When an interstitial C atom close to the interface between SiO₂ and 4H-SiC(1-100) (d = 0.6 Å into a-SiO₂ (interface 2), coordination 1 O + 1 Si for charge +2 and 3 Si for charge -2) is calculated with HISS (remark: one site in one model; one charge is only metastable; includes a wider rearrangement of the stack; its rebonding leaves an atom further out short of a bond; the defect moves or rebonds away from this site; the same calculation in HSE06 missed its lab check), the ε(-1/-2) − E_VBM, 4H-SiC is 3.94 eV.